{"compound": "trigonal Ba2Ir", "space_group": "P-3m1, trigonal", "method": "PBE", "crystallographic density D_x [g/cc]": 5.79, "cohesion energy [eV atom⁻¹]": 3.81, "density of states at the Fermi level [per eV per atom]": 0.80}